{"formula": "(103)-oriented V5GaC2 surface", "sg": "#71", "xc": "r2SCAN", "surface energy [J/m2]": 2.58}
{"formula": "Ca2Co3O8", "sg": "#13", "xc": "r2SCAN+U", "site magnetic moment (max.) [μB]": 0.82, "net magnetization [T]": 0.00, "energy of the lowest non-ferromagnetic order relative to the ferromagnetic state [meV per magnetic atom]": -5}
{"formula": "ErNb4Se8", "sg": "#194", "xc": "r2SCAN+rVV10", "cell volume per atom [Å³ per atom]": 22.4}
{"formula": "cubic Y2O3", "sg": "Ia-3", "experimental value": "electronic permittivity 3.64", "xc": "r2SCAN", "ion-clamped dielectric constant (r²SCAN)": 3.75}
{"formula": "CaAl3", "sg": "#194", "xc": "r2SCAN", "enthalpy of formation [eV per atom]": -0.20}
{"formula": "CaMn2P2", "sg": "#164", "xc": "r2SCAN", "ρ [g/cc]": 3.62, "E_hull (compound itself excluded from the hull) [meV per atom]": -141, "E_coh [eV per atom]": 4.05}
{"formula": "(10-10)-oriented Nb3Mo2Ge3C surface", "sg": "#193", "xc": "r2SCAN", "surface energy [J/m2]": 1.95}
{"formula": "Ta7WSi16", "sg": "#152", "xc": "PBEsol", "cell volume per atom [Å³ per atom]": 14.2}